tetragonal In₆Ba₁₁O₃ (I4/mcm, tetragonal); r²SCAN; N(EF): 0.66 per eV per atom
NaHg2 (P6/mmm); r²SCAN; N(EF): 0.32 per eV per atom
monoclinic La₆P₅ (C2/m, monoclinic); r²SCAN+rVV10; N(EF): 0.41 per eV per atom
trigonal PuCd₂Cs₃Br₉ (P3̄m1, trigonal); r²SCAN+U; N(EF): 0.25 per eV per atom